crystal & space group & theory & refractive index perpendicular to the c axis at 589 nm & refractive index along the c axis at 589 nm \\
\hline
NaLiUF6 & P4_2nm, tetragonal & r²SCAN+U shifted to the HSE06 gap & 1.48 & 1.51 \\
GdBiV2O8 & I-4m2, tetragonal & r²SCAN shifted to the HSE06 gap & 2.17 & 2.39 \\
EuGa2As2O7 & R32, rhombohedral & r²SCAN shifted to the HSE06 gap & 1.84 & 1.79 \\
Ba2Ti2F11 & P3_221, trigonal & r²SCAN+U shifted to the HSE06 gap & 1.54 & 1.48 \\